Simulation summary

amorphous HfO2 with 6.7 OH per nm², surface O atom (bonded to Hf, and to Ta of the adsorbate; 0.1 Å below the adsorbate-free surface's top heavy atom) beside the adsorbed product of the step O-H* + TaCl5 → O-TaCl4* + HCl, coverage 0.84 per nm² by r²SCAN+rVV10 (remark: one small patch, and a learned potential made the glass; the product may have lower forms) => length of the O–Hf bond 2.10 Å, interatomic distance of the O-Ta bond (substrate to adsorbate) 1.81 Å